Computed values

## Rb2LiRhH6 in P-3m1
HISS results
electron effective mass: 0.91 m_0